DFT results

thallous tetrafluoroborate (space group #141) by HSE06 → energy of formation -2.77 eV per atom
AgNiCl₄ (space group #10) by r²SCAN+U+rVV10 → energy of formation -0.73 eV per atom